First-principles data

Calculations on CuPSe4 (C2/c) with r2SCAN with spin–orbit coupling yield a valence spin splitting of 0.00 meV, a valence spin splitting coefficient α of 0.00 eV Å, a conduction spin splitting of 0.00 meV and a conduction spin splitting coefficient α of 0.00 eV Å. Calculations on monoclinic C24H12Cl4O8S8 (C2/m, #12) with r2SCAN with spin–orbit coupling yield a valence spin splitting of 0.00 meV, a valence spin splitting coefficient α of 0.00 eV Å, a conduction spin splitting of 0.00 meV and a conduction spin splitting coefficient α of 0.00 eV Å.